Calculated properties

When gaseous MoCp(OH)2 (name: (cyclopentadienyl)dihydroxomolybdenum) is calculated with binary-encounter-Bethe (BEB) theory on G0W0 levels//ωB97X-D3(BJ) (remark: not checked against measurements; a ground state's spin is unsure), the total electron-impact ionization cross section Q_ion(50 eV) is 21.6 Å², the total electron-impact ionization cross section Q_ion(70 eV) is 22.8 Å², the total electron-impact ionization cross section Q_ion(100 eV) is 22.2 Å², the total electron-impact ionization cross section Q_ion(200 eV) is 17.8 Å², the total electron-impact ionization cross section Q_ion(500 eV) is 10.6 Å² and the total electron-impact ionization cross section Q_ion(1000 eV) is 6.43 Å².
When gaseous BiO (name: bismuth monoxide) is calculated with binary-encounter-Bethe (BEB) theory on G0W0 levels//ωB97X-D3(BJ) (remark: not checked against measurements), the total electron-impact ionization cross section Q_ion(50 eV) is 6.63 Å², the total electron-impact ionization cross section Q_ion(70 eV) is 6.76 Å², the total electron-impact ionization cross section Q_ion(100 eV) is 6.41 Å², the total electron-impact ionization cross section Q_ion(200 eV) is 4.95 Å², the total electron-impact ionization cross section Q_ion(500 eV) is 2.85 Å² and the total electron-impact ionization cross section Q_ion(1000 eV) is 1.71 Å².
When gaseous Al(dmae) (name: (2-dimethylaminoethoxo)aluminium) is calculated with binary-encounter-Bethe (BEB) theory on G0W0 levels//ωB97X-D3(BJ) (remark: not checked against measurements), the total electron-impact ionization cross section Q_ion(50 eV) is 18.2 Å², the total electron-impact ionization cross section Q_ion(70 eV) is 19.0 Å², the total electron-impact ionization cross section Q_ion(100 eV) is 18.3 Å², the total electron-impact ionization cross section Q_ion(200 eV) is 14.4 Å², the total electron-impact ionization cross section Q_ion(500 eV) is 8.39 Å² and the total electron-impact ionization cross section Q_ion(1000 eV) is 5.07 Å².
When gaseous Ni(C2Me2)(CO)3 (name: (2-butyne)tricarbonylnickel) is calculated with binary-encounter-Bethe (BEB) theory on G0W0 levels//ωB97X-D3(BJ) (remark: not checked against measurements), the total electron-impact ionization cross section Q_ion(50 eV) is 20.3 Å², the total electron-impact ionization cross section Q_ion(70 eV) is 22.5 Å², the total electron-impact ionization cross section Q_ion(100 eV) is 23.0 Å², the total electron-impact ionization cross section Q_ion(200 eV) is 19.9 Å², the total electron-impact ionization cross section Q_ion(500 eV) is 12.7 Å² and the total electron-impact ionization cross section Q_ion(1000 eV) is 8.00 Å².
When gaseous TeMePh (name: methyl(phenyl)tellurium) is calculated with binary-encounter-Bethe (BEB) theory on G0W0 levels//ωB97X-D3(BJ) (remark: not checked against measurements), the total electron-impact ionization cross section Q_ion(50 eV) is 22.6 Å², the total electron-impact ionization cross section Q_ion(70 eV) is 23.1 Å², the total electron-impact ionization cross section Q_ion(100 eV) is 21.9 Å², the total electron-impact ionization cross section Q_ion(200 eV) is 16.7 Å², the total electron-impact ionization cross section Q_ion(500 eV) is 9.56 Å² and the total electron-impact ionization cross section Q_ion(1000 eV) is 5.73 Å².
We ran binary-encounter-Bethe (BEB) theory on G0W0 levels//ωB97X-D3(BJ) on gaseous ZrCpF2 (name: (cyclopentadienyl)difluorozirconium) (remark: not checked against measurements) and found that its total electron-impact ionization cross section Q_ion(50 eV) is 16.7 Å², its total electron-impact ionization cross section Q_ion(70 eV) is 18.0 Å², its total electron-impact ionization cross section Q_ion(100 eV) is 18.0 Å², its total electron-impact ionization cross section Q_ion(200 eV) is 14.8 Å², its total electron-impact ionization cross section Q_ion(500 eV) is 8.97 Å² and its total electron-impact ionization cross section Q_ion(1000 eV) is 5.51 Å².
When gaseous Lu(OH) (name: hydroxolutetium) is calculated with binary-encounter-Bethe (BEB) theory on G0W0 levels//ωB97X-D3(BJ) (remark: not checked against measurements), the total electron-impact ionization cross section Q_ion(50 eV) is 7.31 Å², the total electron-impact ionization cross section Q_ion(70 eV) is 7.47 Å², the total electron-impact ionization cross section Q_ion(100 eV) is 7.25 Å², the total electron-impact ionization cross section Q_ion(200 eV) is 6.10 Å², the total electron-impact ionization cross section Q_ion(500 eV) is 4.12 Å² and the total electron-impact ionization cross section Q_ion(1000 eV) is 2.80 Å².
When gaseous SnEt2 (name: diethyltin) is calculated with binary-encounter-Bethe (BEB) theory on G0W0 levels//ωB97X-D3(BJ) (remark: not checked against measurements), the total electron-impact ionization cross section Q_ion(50 eV) is 17.2 Å², the total electron-impact ionization cross section Q_ion(70 eV) is 17.5 Å², the total electron-impact ionization cross section Q_ion(100 eV) is 16.5 Å², the total electron-impact ionization cross section Q_ion(200 eV) is 12.5 Å², the total electron-impact ionization cross section Q_ion(500 eV) is 7.06 Å² and the total electron-impact ionization cross section Q_ion(1000 eV) is 4.21 Å².
We ran binary-encounter-Bethe (BEB) theory on Hartree-Fock orbitals with an ωB97M-V threshold on gaseous CoCp(NCMe) (name: (acetonitrile)(cyclopentadienyl)cobalt) (remark: not checked against measurements; a ground state's spin is unsure) and found that its total electron-impact ionization cross section Q_ion(50 eV) is 17.5 Å², its total electron-impact ionization cross section Q_ion(70 eV) is 19.0 Å², its total electron-impact ionization cross section Q_ion(100 eV) is 19.0 Å², its total electron-impact ionization cross section Q_ion(200 eV) is 15.8 Å², its total electron-impact ionization cross section Q_ion(500 eV) is 9.77 Å² and its total electron-impact ionization cross section Q_ion(1000 eV) is 6.06 Å².
When gaseous BMe2(AsH3) (name: (arsine)dimethylboron) is calculated with binary-encounter-Bethe (BEB) theory on G0W0 levels//ωB97X-D3(BJ) (remark: not checked against measurements), the total electron-impact ionization cross section Q_ion(50 eV) is 14.8 Å², the total electron-impact ionization cross section Q_ion(70 eV) is 15.0 Å², the total electron-impact ionization cross section Q_ion(100 eV) is 14.1 Å², the total electron-impact ionization cross section Q_ion(200 eV) is 10.6 Å², the total electron-impact ionization cross section Q_ion(500 eV) is 5.95 Å² and the total electron-impact ionization cross section Q_ion(1000 eV) is 3.55 Å².
When gaseous Ge(NMe2)2 (name: bis(dimethylamido)germanium) is calculated with binary-encounter-Bethe (BEB) theory on G0W0 levels//ωB97X-D3(BJ) (remark: not checked against measurements), the total electron-impact ionization cross section Q_ion(50 eV) is 20.4 Å², the total electron-impact ionization cross section Q_ion(70 eV) is 21.3 Å², the total electron-impact ionization cross section Q_ion(100 eV) is 20.5 Å², the total electron-impact ionization cross section Q_ion(200 eV) is 15.9 Å², the total electron-impact ionization cross section Q_ion(500 eV) is 9.22 Å² and the total electron-impact ionization cross section Q_ion(1000 eV) is 5.55 Å².
We ran binary-encounter-Bethe (BEB) theory on G0W0 levels//ωB97X-D3(BJ) on gaseous Zn(allyl) (name: (allyl)zinc) (remark: not checked against measurements) and found that its total electron-impact ionization cross section Q_ion(50 eV) is 11.2 Å², its total electron-impact ionization cross section Q_ion(70 eV) is 11.7 Å², its total electron-impact ionization cross section Q_ion(100 eV) is 11.4 Å², its total electron-impact ionization cross section Q_ion(200 eV) is 9.34 Å², its total electron-impact ionization cross section Q_ion(500 eV) is 5.81 Å² and its total electron-impact ionization cross section Q_ion(1000 eV) is 3.66 Å².
When gaseous NiCp (name: (cyclopentadienyl)nickel) is calculated with binary-encounter-Bethe (BEB) theory on G0W0 levels//ωB97X-D3(BJ) (remark: not checked against measurements), the total electron-impact ionization cross section Q_ion(50 eV) is 15.3 Å², the total electron-impact ionization cross section Q_ion(70 eV) is 16.4 Å², the total electron-impact ionization cross section Q_ion(100 eV) is 16.4 Å², the total electron-impact ionization cross section Q_ion(200 eV) is 13.9 Å², the total electron-impact ionization cross section Q_ion(500 eV) is 8.81 Å² and the total electron-impact ionization cross section Q_ion(1000 eV) is 5.54 Å².
We ran binary-encounter-Bethe (BEB) theory on G0W0 levels//ωB97X-D3(BJ) on gaseous IrCp(CO)(thf) (name: carbonyl(cyclopentadienyl)(tetrahydrofuran)iridium) (remark: not checked against measurements) and found that its total electron-impact ionization cross section Q_ion(50 eV) is 35.5 Å², its total electron-impact ionization cross section Q_ion(70 eV) is 37.2 Å², its total electron-impact ionization cross section Q_ion(100 eV) is 36.2 Å², its total electron-impact ionization cross section Q_ion(200 eV) is 28.8 Å², its total electron-impact ionization cross section Q_ion(500 eV) is 17.0 Å² and its total electron-impact ionization cross section Q_ion(1000 eV) is 10.3 Å².
We ran binary-encounter-Bethe (BEB) theory on G0W0 levels//ωB97X-D3(BJ) on gaseous CoMe (name: methylcobalt) (remark: not checked against measurements) and found that its total electron-impact ionization cross section Q_ion(50 eV) is 7.48 Å², its total electron-impact ionization cross section Q_ion(70 eV) is 7.99 Å², its total electron-impact ionization cross section Q_ion(100 eV) is 8.03 Å², its total electron-impact ionization cross section Q_ion(200 eV) is 6.94 Å², its total electron-impact ionization cross section Q_ion(500 eV) is 4.51 Å² and its total electron-impact ionization cross section Q_ion(1000 eV) is 2.87 Å².
We ran binary-encounter-Bethe (BEB) theory on G0W0 levels//ωB97X-D3(BJ) on gaseous Mo(EtCp)2H2 (name: bis(ethylcyclopentadienyl)dihydridomolybdenum) (remark: not checked against measurements) and found that its total electron-impact ionization cross section Q_ion(50 eV) is 43.1 Å², its total electron-impact ionization cross section Q_ion(70 eV) is 44.8 Å², its total electron-impact ionization cross section Q_ion(100 eV) is 42.9 Å², its total electron-impact ionization cross section Q_ion(200 eV) is 33.4 Å², its total electron-impact ionization cross section Q_ion(500 eV) is 19.3 Å² and its total electron-impact ionization cross section Q_ion(1000 eV) is 11.7 Å².
We ran binary-encounter-Bethe (BEB) theory on G0W0 levels//ωB97X-D3(BJ) on gaseous Ga(NEtMe)2 (name: bis(ethylmethylamido)gallium) (remark: not checked against measurements) and found that its total electron-impact ionization cross section Q_ion(50 eV) is 25.4 Å², its total electron-impact ionization cross section Q_ion(70 eV) is 26.8 Å², its total electron-impact ionization cross section Q_ion(100 eV) is 26.0 Å², its total electron-impact ionization cross section Q_ion(200 eV) is 20.7 Å², its total electron-impact ionization cross section Q_ion(500 eV) is 12.4 Å² and its total electron-impact ionization cross section Q_ion(1000 eV) is 7.58 Å².
We ran binary-encounter-Bethe (BEB) theory on G0W0 levels//ωB97X-D3(BJ) on gaseous Fe(NO) (name: nitrosyliron) (remark: not checked against measurements; a ground state's spin is unsure; spin-contaminated) and found that its total electron-impact ionization cross section Q_ion(50 eV) is 6.84 Å², its total electron-impact ionization cross section Q_ion(70 eV) is 7.34 Å², its total electron-impact ionization cross section Q_ion(100 eV) is 7.40 Å², its total electron-impact ionization cross section Q_ion(200 eV) is 6.42 Å², its total electron-impact ionization cross section Q_ion(500 eV) is 4.17 Å² and its total electron-impact ionization cross section Q_ion(1000 eV) is 2.65 Å².
When gaseous Fe(CO)3(PH3) (name: tricarbonyl(phosphine)iron) is calculated with binary-encounter-Bethe (BEB) theory on G0W0 levels//ωB97X-D3(BJ) (remark: not checked against measurements; a ground state's spin is unsure), the total electron-impact ionization cross section Q_ion(50 eV) is 16.5 Å², the total electron-impact ionization cross section Q_ion(70 eV) is 18.1 Å², the total electron-impact ionization cross section Q_ion(100 eV) is 18.3 Å², the total electron-impact ionization cross section Q_ion(200 eV) is 15.6 Å², the total electron-impact ionization cross section Q_ion(500 eV) is 9.82 Å² and the total electron-impact ionization cross section Q_ion(1000 eV) is 6.14 Å².
When gaseous MnCp(CO)2(OH2) (name: aquadicarbonyl(cyclopentadienyl)manganese) is calculated with binary-encounter-Bethe (BEB) theory on G0W0 levels//ωB97X-D3(BJ) (remark: not checked against measurements), the total electron-impact ionization cross section Q_ion(50 eV) is 23.5 Å², the total electron-impact ionization cross section Q_ion(70 eV) is 25.4 Å², the total electron-impact ionization cross section Q_ion(100 eV) is 25.4 Å², the total electron-impact ionization cross section Q_ion(200 eV) is 21.2 Å², the total electron-impact ionization cross section Q_ion(500 eV) is 13.0 Å² and the total electron-impact ionization cross section Q_ion(1000 eV) is 8.06 Å².
When gaseous HfCp(NMe2)2 (name: (cyclopentadienyl)bis(dimethylamido)hafnium) is calculated with binary-encounter-Bethe (BEB) theory on G0W0 levels//ωB97X-D3(BJ) (remark: not checked against measurements), the total electron-impact ionization cross section Q_ion(50 eV) is 34.6 Å², the total electron-impact ionization cross section Q_ion(70 eV) is 35.9 Å², the total electron-impact ionization cross section Q_ion(100 eV) is 34.5 Å², the total electron-impact ionization cross section Q_ion(200 eV) is 27.0 Å², the total electron-impact ionization cross section Q_ion(500 eV) is 15.6 Å² and the total electron-impact ionization cross section Q_ion(1000 eV) is 9.44 Å².
When gaseous Ta(OEt) (name: ethoxotantalum) is calculated with binary-encounter-Bethe (BEB) theory on G0W0 levels//ωB97X-D3(BJ) (remark: not checked against measurements), the total electron-impact ionization cross section Q_ion(50 eV) is 14.8 Å², the total electron-impact ionization cross section Q_ion(70 eV) is 15.0 Å², the total electron-impact ionization cross section Q_ion(100 eV) is 14.1 Å², the total electron-impact ionization cross section Q_ion(200 eV) is 10.9 Å², the total electron-impact ionization cross section Q_ion(500 eV) is 6.31 Å² and the total electron-impact ionization cross section Q_ion(1000 eV) is 3.81 Å².
When gaseous AlMe2 (name: dimethylaluminium) is calculated with binary-encounter-Bethe (BEB) theory on G0W0 levels//ωB97X-D3(BJ) (remark: not checked against measurements), the total electron-impact ionization cross section Q_ion(50 eV) is 10.3 Å², the total electron-impact ionization cross section Q_ion(70 eV) is 10.4 Å², the total electron-impact ionization cross section Q_ion(100 eV) is 9.69 Å², the total electron-impact ionization cross section Q_ion(200 eV) is 7.27 Å², the total electron-impact ionization cross section Q_ion(500 eV) is 4.09 Å² and the total electron-impact ionization cross section Q_ion(1000 eV) is 2.43 Å².
When gaseous Al(Me-amd) (name: (N,N'-dimethylacetamidinato)aluminium) is calculated with binary-encounter-Bethe (BEB) theory on G0W0 levels//ωB97X-D3(BJ) (remark: not checked against measurements), the total electron-impact ionization cross section Q_ion(50 eV) is 18.8 Å², the total electron-impact ionization cross section Q_ion(70 eV) is 19.4 Å², the total electron-impact ionization cross section Q_ion(100 eV) is 18.5 Å², the total electron-impact ionization cross section Q_ion(200 eV) is 14.4 Å², the total electron-impact ionization cross section Q_ion(500 eV) is 8.30 Å² and the total electron-impact ionization cross section Q_ion(1000 eV) is 5.00 Å².
When gaseous CuCp(py) (name: (cyclopentadienyl)(pyridine)copper) is calculated with binary-encounter-Bethe (BEB) theory on G0W0 levels//ωB97X-D3(BJ) (remark: not checked against measurements), the total electron-impact ionization cross section Q_ion(50 eV) is 27.9 Å², the total electron-impact ionization cross section Q_ion(70 eV) is 29.9 Å², the total electron-impact ionization cross section Q_ion(100 eV) is 29.7 Å², the total electron-impact ionization cross section Q_ion(200 eV) is 24.6 Å², the total electron-impact ionization cross section Q_ion(500 eV) is 15.3 Å² and the total electron-impact ionization cross section Q_ion(1000 eV) is 9.50 Å².
When gaseous InMe(PH3) (name: methyl(phosphine)indium) is calculated with binary-encounter-Bethe (BEB) theory on G0W0 levels//ωB97X-D3(BJ) (remark: not checked against measurements), the total electron-impact ionization cross section Q_ion(50 eV) is 13.6 Å², the total electron-impact ionization cross section Q_ion(70 eV) is 13.8 Å², the total electron-impact ionization cross section Q_ion(100 eV) is 13.0 Å², the total electron-impact ionization cross section Q_ion(200 eV) is 10.1 Å², the total electron-impact ionization cross section Q_ion(500 eV) is 5.88 Å² and the total electron-impact ionization cross section Q_ion(1000 eV) is 3.57 Å².
We ran binary-encounter-Bethe (BEB) theory on G0W0 levels//ωB97X-D3(BJ) on gaseous Hf(NEtMe) (name: (ethylmethylamido)hafnium) (remark: not checked against measurements) and found that its total electron-impact ionization cross section Q_ion(50 eV) is 18.5 Å², its total electron-impact ionization cross section Q_ion(70 eV) is 18.7 Å², its total electron-impact ionization cross section Q_ion(100 eV) is 17.6 Å², its total electron-impact ionization cross section Q_ion(200 eV) is 13.4 Å², its total electron-impact ionization cross section Q_ion(500 eV) is 7.67 Å² and its total electron-impact ionization cross section Q_ion(1000 eV) is 4.61 Å².
When gaseous Mo(iPrCp)2H2 (name: dihydridobis(isopropylcyclopentadienyl)molybdenum) is calculated with binary-encounter-Bethe (BEB) theory on G0W0 levels//ωB97X-D3(BJ) (remark: not checked against measurements), the total electron-impact ionization cross section Q_ion(50 eV) is 48.8 Å², the total electron-impact ionization cross section Q_ion(70 eV) is 50.7 Å², the total electron-impact ionization cross section Q_ion(100 eV) is 48.6 Å², the total electron-impact ionization cross section Q_ion(200 eV) is 37.9 Å², the total electron-impact ionization cross section Q_ion(500 eV) is 21.9 Å² and the total electron-impact ionization cross section Q_ion(1000 eV) is 13.2 Å².
We ran binary-encounter-Bethe (BEB) theory on G0W0 levels//ωB97X-D3(BJ) on gaseous Co(acac)(C4H6) (name: (acetylacetonato)(butadiene)cobalt) (remark: not checked against measurements; spin-contaminated) and found that its total electron-impact ionization cross section Q_ion(50 eV) is 28.1 Å², its total electron-impact ionization cross section Q_ion(70 eV) is 30.3 Å², its total electron-impact ionization cross section Q_ion(100 eV) is 30.2 Å², its total electron-impact ionization cross section Q_ion(200 eV) is 25.0 Å², its total electron-impact ionization cross section Q_ion(500 eV) is 15.3 Å² and its total electron-impact ionization cross section Q_ion(1000 eV) is 9.48 Å².
We ran binary-encounter-Bethe (BEB) theory on G0W0 levels//ωB97X-D3(BJ) on gaseous In(MeCp)Me2 (name: dimethyl(methylcyclopentadienyl)indium) (remark: not checked against measurements) and found that its total electron-impact ionization cross section Q_ion(50 eV) is 25.8 Å², its total electron-impact ionization cross section Q_ion(70 eV) is 27.0 Å², its total electron-impact ionization cross section Q_ion(100 eV) is 26.0 Å², its total electron-impact ionization cross section Q_ion(200 eV) is 20.6 Å², its total electron-impact ionization cross section Q_ion(500 eV) is 12.1 Å² and its total electron-impact ionization cross section Q_ion(1000 eV) is 7.35 Å².
When gaseous Hf(NH2) (name: amidohafnium) is calculated with binary-encounter-Bethe (BEB) theory on G0W0 levels//ωB97X-D3(BJ) (remark: not checked against measurements), the total electron-impact ionization cross section Q_ion(50 eV) is 10.2 Å², the total electron-impact ionization cross section Q_ion(70 eV) is 9.93 Å², the total electron-impact ionization cross section Q_ion(100 eV) is 9.14 Å², the total electron-impact ionization cross section Q_ion(200 eV) is 6.82 Å², the total electron-impact ionization cross section Q_ion(500 eV) is 3.86 Å² and the total electron-impact ionization cross section Q_ion(1000 eV) is 2.31 Å².
We ran binary-encounter-Bethe (BEB) theory on G0W0 levels//ωB97X-D3(BJ) on gaseous TaI2 (name: tantalum diiodide) (remark: not checked against measurements; a ground state's spin is unsure) and found that its total electron-impact ionization cross section Q_ion(50 eV) is 17.1 Å², its total electron-impact ionization cross section Q_ion(70 eV) is 16.7 Å², its total electron-impact ionization cross section Q_ion(100 eV) is 15.3 Å², its total electron-impact ionization cross section Q_ion(200 eV) is 11.1 Å², its total electron-impact ionization cross section Q_ion(500 eV) is 6.14 Å² and its total electron-impact ionization cross section Q_ion(1000 eV) is 3.63 Å².